Ga3AlN4 (Pm) by r2SCAN+D3(BJ) -> me* 0.22 m0
Al3PAs2 (P3m1, no. 156) by PBE -> me* 0.33 m0
ordered Ga0.5Al0.5Sb (R3m, no. 160) by r2SCAN -> me* 0.05 m0
ordered Ge0.75Sn0.25O2 (P2/m, no. 10) by PBEsol -> me* 0.20 m0
Ca2Zn2S3Se (P3m1) by PBE+D3 -> me* 0.22 m0
cubic perovskite SrZrO3, at a pressure of 2.5 GPa by PBEsol -> me* 0.47 m0
RbBe2BO3F2 (R32), -1.2% biaxial strain in the (0001) plane by PBEsol -> me* 0.54 m0
GeSi5 (P3m1, no. 156), -1% strain applied along the [0001] axis by GFN1-xTB (tight binding) -> me* 0.32 m0
NaBa4Bi3O (I4/mcm) by PBEsol -> me* 0.43 m0
BiFe2AlO6 (R3, no. 146) by PBE -> me* 1.73 m0
Li6TeO6 (R-3, no. 148), biaxially strained by +3.6% in the (0001) plane, cell otherwise fixed by PBEsol -> me* 0.68 m0
Sr2ZrTiO6 (Fm-3m, no. 225), +2% biaxial strain parallel to (111) by GLLB-SC -> me* 0.80 m0